crystal	symmetry	system	method	remark	result
Cr + Br⁻ dissociation channel of gas-phase CrBr⁻	-	-	ωB97M-V//ωB97X-D3(BJ)	not checked against measurements; a ground state's spin is unsure	dissociation energy at 0 K 1.20 eV
gaseous WOCl4(thf)	-	thf: tetrahydrofuran	PBE0-D3(BJ)	-	dipole moment μ 5.68 D; HOMO eigenvalue -8.46 eV; calculated HOMO/LUMO gap, ΔEH-L 4.14 eV; zero-point energy (ZPE) 337.2 kJ mol⁻¹; standard-state entropy at 298 K 507 J/(mol K); harmonic frequency of the mode with the highest IR intensity 364 1/cm
the gas-phase ion-pair formation e⁻ + CoCl2 → CoCl⁺ + Cl⁻ + e⁻	-	-	CCSD(T)//ωB97X-D3(BJ)	not checked against measurements	thermochemical reaction threshold ΔE(0 K) 9.45 eV
attack of H3PO4(aq) that breaks the Si–N bond of Si(NHSiH3)F2-NHSiH3 (a cluster representing silicon nitride)	-	3 further explicit waters, etchant at 1 mol/L, associative path	ωB97M-V/C-PCM//B3LYP-D4	this method missed its lab check	G(product complex) − G(separated reactants) at 25 °C -36.6 kJ mol⁻¹
gaseous HfF(NH3)⁺	-	singlet, cation of: amminefluorohafnium	ωB97X-D3(BJ)	-	Hirshfeld charge of the hafnium atom 0.83 e; Hirshfeld charge of the fluorine atom -0.21 e; net charge on the ammine ligand from Hirshfeld population analysis 0.39 e
Al1 Ni3	No. 221	interstitial carbon diffusion, at the highest saddle for diffusion in three dimensions, C next to 4 Ni and 2 Al	r2SCAN	run without spin, though r2SCAN would give the crystal moments	q_Bader(C) -1.24 e; QTAIM atomic basin volume of C 9.5 Å^3
Mo	No. 229	Pb substituting for Mo at the unstable stacking fault for 1/2[11-1] slip on (112)	r2SCAN	-	Bader charge on Pb at the site closest to the fault plane -0.38 e; nearest-neighbor distance of Pb on the site nearest the fault plane 2.782 angstrom; Bader charge of Pb far from the fault -0.40 e; shortest interatomic distance to Pb at a site far from the fault 2.821 angstrom; relaxation volume at a bulk-like site far from the fault plane 6.3 Å^3
amorphous In-Ga-Zn-O (In:Ga:Zn = 1:3:6)	-	Zn atom (bonded to 3 O at 1.87 to 1.96 Å), defect-free, quenched sample 2	r2SCAN	such values missed their lab check; a learned potential made the glass	QCC C_Q for Zn-67 50.0 MHz; asymmetry parameter of the nuclear quadrupole interaction 0.60
clean Ru(0001) compared with amorphous HfO2 with an OH density of 6.7 nm⁻²	-	initial uptake of HfCl4 after the inhibitor pentanenitrile (100 Pa; a layer with a one-molecule gap in each cell wherever it stays), precursor at 10 Pa	transition-state theory on optB88-vdW//r2SCAN+rVV10 (no better than guessing on published processes)	r2SCAN+rVV10 missed its lab check on sticking probabilities; first steps on ideal surfaces, not a film's selectivity; one patch of a glass that a learned potential made; this approach missed its lab check on selectivity; uptake on HfO2 may be too high; uptake on Ru(0001) may be too high	log10 of the relative uptake rate on Ru(0001) versus HfO2 at 350 °C 0.0
Hf1 O4 Si1	No. 141	chlorine at the oxygen position, with the pure elements as reservoirs	r2SCAN with HSE06 band edges	not converged with the cell's size; not checked against measurements	midgap formation energy 5.10 eV; stable charge state q at midgap EF 1 e
gaseous P(SiH3)3⁻	-	doublet, anion of: tris(silyl)phosphine	ωB97X-D3(BJ)	the ion is at best metastable	shortest center-to-ligand P-Si distance 2.196 angstrom; longest center-to-ligand P–Si distance 2.647 angstrom; minimum Si-P-Si angle 85 degrees; maximum Si-P-Si angle 94 degrees
gaseous ZnCl(OiPr)	-	name: chloro(isopropoxo)zinc	B2GP-PLYP-D3(BJ)//ωB97X-D3(BJ)	not checked against measurements	IE_v 9.91 eV; AEA 0.74 eV; vertical electron detachment energy of the anion 2.14 eV
the aqueous oxidation of the Si-H bond of SiH(GeH3)F-H (a cluster model of SiGe) by H2O2	-	3 further explicit waters, etchant at 1 mol/L, multistep oxidation	DLPNO-CCSD(T)/CBS//B3LYP-D4 plus ωB97M-V/SMD solvation	this method missed its lab check	Δ‡G at 25 °C (greatest increase from the reactants or any preceding local minimum) 108.2 kJ mol⁻¹; decadic logarithm of the Eyring–Polanyi rate per bond in s⁻¹ at 25 °C with etchant at 1 mol dm⁻³ -6.2
Y- and F-doped o-ZrO2 (Pca2₁), Y on 12.5% of cation sites and F on 6.25% of anion sites	-	stress-free, one quasi-random Zr28Y4O60F4 cell, uniform polarization reversal with oxygen crossing the cation planes, through Pbcm	PBEsol	the same calculation in r2SCAN+rVV10 missed its lab check; real films switch at far lower fields	intrinsic coercive field from the maximum slope of the switching path, forward 14.4 MV/cm; backward intrinsic coercive field (maximum-slope estimate from the switching path) 14.5 MV/cm
SnO2 (P42/mnm) with Cl on 1.04% of the O sites (5.7×10²⁰ cm⁻³)	-	periodic array of neutral dopants, at the undoped r2SCAN lattice, site symmetry mm2, no spin-orbit coupling	TASK on r2SCAN geometries	the same calculation in HSE06 missed its lab check; another form is close in energy, and other methods may prefer it	m*_opt ∥ c (undoped host, rigid bands, same n) 0.317 m0; optical effective mass normal to c of the undoped host at the same electron density in the rigid-band approximation 0.383 m0
SiCl4 adsorbed on Cu(100), with half a layer of Cl in fourfold hollows (c(2×2))	-	coverage 0.99 per nm², intact	r2SCAN+rVV10	-	E_def(surface) 0.00 eV; adsorbate strain energy (distortion/interaction analysis) 0.00 eV; interaction energy (E_int) of the distorted fragments, adsorbate and surface -0.37 eV; change in nonlocal dispersion energy on adsorption -0.29 eV; change in zero-point energy upon adsorption 0.01 eV; highest harmonic wavenumber of the adsorbate 615 1/cm